We ran r2SCAN+rVV10 on a shorted MIM capacitor with a wurtzite AlN(0001) layer and SrMoO3(001) electrodes (MoO2 termination) (8 cation planes thick, cubic perovskite SrMoO3 strained to fit the film, single domain, at the interface that the polarization points toward) (remark: not checked against measurements; an electrode reconstructed; an interface reacted) and found that its distance from the film's outermost cations to the electrode's first plane is 2.24 Å, its buckling of the electrode's first plane is 1.70 Å, its Bader charge of the nearer half of the electrode is -6.21 e/nm², its mean Bader charge of the film's outermost N is -2.38 e and its greatest height of the film's N beyond its outermost cations is -0.46 Å.
We ran r2SCAN+rVV10 on a shorted PbTiO3-based FeCAP (P4mm phase, (001) orientation) with V(001) electrodes (17 cation planes thick, ending in TiO2, bcc V strained to fit the film, abrupt single-domain model, at the interface that the polarization points away from) (remark: not checked against measurements; the electrode is strained by up to 7.9%) and found that its distance from the film's outermost cations to the electrode's first plane is 2.32 Å, its buckling of the electrode's first plane is 0.00 Å, its Bader charge of the nearer half of the electrode is 4.78 e/nm², its mean Bader charge of the film's outermost O is -1.25 e and its greatest height of the film's O beyond its outermost cations is 0.42 Å.
We ran r2SCAN+rVV10 on a shorted metal-ferroelectric-metal structure of Pca2_1 ZrO2(001) with O-terminated IrO2(100) as top and bottom electrodes (8 cation planes thick, rutile IrO2 strained to fit the film, single domain, polarization counted from cubic fluorite, polarity named as it started, at the interface that the polarization points away from) (remark: not checked against measurements; the film didn't stay uniform, so its phase and any polarization are only the starting ones; an electrode reconstructed; an interface reacted; the film reconstructed here) and found that its distance from the film's outermost cations to the electrode's first plane is 1.59 Å, its buckling of the electrode's first plane is 0.64 Å, its Bader charge of the nearer half of the electrode is -1.29 e/nm², its mean Bader charge of the film's outermost O is -1.12 e and its greatest height of the film's O beyond its outermost cations is 1.71 Å.
When a shorted capacitor of wurtzite Al0.75Sc0.25N (0001) between N-ended TaN(111) electrodes (8 cation planes thick, ordered alloy with zigzag chains of the rarer cation, rock-salt TaN strained to fit the film, abrupt single-domain model, at the interface that the polarization points toward) is calculated with r2SCAN+rVV10 (remark: not checked against measurements; an electrode reconstructed), the distance from the film's outermost cations to the electrode's first plane is 1.95 Å, the buckling of the electrode's first plane is 0.14 Å, the Bader charge of the nearer half of the electrode is -4.73 e/nm², the mean Bader charge of the film's outermost N is -2.25 e and the greatest height of the film's N beyond its outermost cations is -0.51 Å.
We ran r2SCAN+rVV10 on a shorted KNbO3-based FeCAP (P4mm phase, (001) orientation) with Ag(001) electrodes (17 cation planes thick, ending in KO, fcc Ag strained to fit the film, abrupt single-domain model, at the interface that the polarization points away from) (remark: not checked against measurements) and found that its distance from the film's outermost cations to the electrode's first plane is 2.63 Å, its buckling of the electrode's first plane is 0.51 Å, its Bader charge of the nearer half of the electrode is 1.76 e/nm², its mean Bader charge of the film's outermost O is -1.17 e and its greatest height of the film's O beyond its outermost cations is 0.26 Å.
We ran r2SCAN+rVV10 on a shorted capacitor of polar (Pca21) Hf0.5Zr0.5O2 (001) between Ru(0001) electrodes (8 cation planes thick, ordered alloy, hcp Ru strained to fit the film, abrupt single-domain model, polarization counted from cubic fluorite, at the interface that the polarization points toward) (remark: not checked against measurements; the electrode is strained by up to 5.9%) and found that its distance from the film's outermost cations to the electrode's first plane is 2.54 Å, its buckling of the electrode's first plane is 0.29 Å, its Bader charge of the nearer half of the electrode is -1.41 e/nm², its mean Bader charge of the film's outermost O is -1.24 e and its greatest height of the film's O beyond its outermost cations is 0.47 Å.
When a shorted BaTiO3-based FeCAP (P4mm phase, (001) orientation) with Pt(001) electrodes (9 cation planes thick, ending in BaO, fcc Pt strained to fit the film, abrupt single-domain model, at the interface that the polarization points toward) is calculated with r2SCAN+rVV10 (remark: not checked against measurements), the distance from the film's outermost cations to the electrode's first plane is 3.11 Å, the buckling of the electrode's first plane is 0.03 Å, the Bader charge of the nearer half of the electrode is -1.88 e/nm², the mean Bader charge of the film's outermost O is -1.22 e and the greatest height of the film's O beyond its outermost cations is -0.20 Å.
We ran r2SCAN+rVV10 on a shorted metal-ferroelectric-metal structure of Pca2_1 Hf0.5Zr0.5O2(001) with Ti-terminated TiN(111) as top and bottom electrodes (8 cation planes thick, ordered alloy, at -2% biaxial strain, rock-salt TiN strained to fit the film, abrupt single-domain model, polarization counted from cubic fluorite, at the interface that the polarization points away from) (remark: not checked against measurements) and found that its distance from the film's outermost cations to the electrode's first plane is 2.78 Å, its buckling of the electrode's first plane is 0.18 Å, its Bader charge of the nearer half of the electrode is 6.04 e/nm², its mean Bader charge of the film's outermost O is -1.41 e and its greatest height of the film's O beyond its outermost cations is 1.68 Å.
When a shorted capacitor of wurtzite Al0.67Sc0.33N (0001) between Si-ended NiSi2(111) electrodes (8 cation planes thick, ordered alloy with zigzag chains of the rarer cation, fluorite-type NiSi2 strained to fit the film, abrupt single-domain model, at the interface that the polarization points away from) is calculated with r2SCAN+rVV10 (remark: not checked against measurements), the distance from the film's outermost cations to the electrode's first plane is 2.37 Å, the buckling of the electrode's first plane is 0.12 Å, the Bader charge of the nearer half of the electrode is 4.70 e/nm², the mean Bader charge of the film's outermost N is -2.21 e and the greatest height of the film's N beyond its outermost cations is 0.72 Å.
We ran r2SCAN+rVV10 on a CoSi2(110)/Pca2_1-Hf0.5Zr0.5O2(001)/CoSi2(110) heterostructure under short-circuit boundary conditions (8 cation planes thick, ordered alloy, fluorite-type CoSi2 strained to fit the film, abrupt single-domain model, polarization counted from cubic fluorite, at the interface that the polarization points away from) (remark: not checked against measurements) and found that its distance from the film's outermost cations to the electrode's first plane is 2.67 Å, its buckling of the electrode's first plane is 0.33 Å, its Bader charge of the nearer half of the electrode is 4.84 e/nm², its mean Bader charge of the film's outermost O is -1.49 e and its greatest height of the film's O beyond its outermost cations is 1.69 Å.
We ran r2SCAN+rVV10 on a shorted capacitor of wurtzite AlN (0001) between B-ended ZrB2(0001) electrodes (8 cation planes thick, AlB2-type ZrB2 strained to fit the film, abrupt single-domain model, at the interface that the polarization points toward) (remark: not checked against measurements) and found that its distance from the film's outermost cations to the electrode's first plane is 2.21 Å, its buckling of the electrode's first plane is 0.02 Å, its Bader charge of the nearer half of the electrode is -6.73 e/nm², its mean Bader charge of the film's outermost N is -2.39 e and its greatest height of the film's N beyond its outermost cations is -0.62 Å.
We ran r2SCAN+rVV10 on a shorted SrRuO3(001)/BaTiO3(001)/SrRuO3(001) MFM stack (tetragonal P4mm ferroelectric, SrO electrode termination) (13 cation planes thick, ending in TiO2, cubic perovskite SrRuO3 strained to fit the film, abrupt single-domain model, at the interface that the polarization points away from) (remark: not checked against measurements) and found that its distance from the film's outermost cations to the electrode's first plane is 1.94 Å, its buckling of the electrode's first plane is 0.04 Å, its Bader charge of the nearer half of the electrode is 1.53 e/nm², its mean Bader charge of the film's outermost O is -1.31 e and its greatest height of the film's O beyond its outermost cations is 0.08 Å.